Calculated properties

## monoclinic W2GeSi3 (space group Cm, monoclinic)
MACE-MPA-0 (machine-learned potential) results
volume: 13.9 Å³ per atom